SnTi4SiN2 in P-6m2, substitutional P on the N site (PN), 1 in every 8 substituted
functional: r²SCAN+SOC
substitution energy: 2.72 eV

AgCa2 in I4/mmm, substitutional Au on the Ag site (AuAg), 1 in every 9 substituted
functional: r²SCAN+SOC
substitution energy: -1.23 eV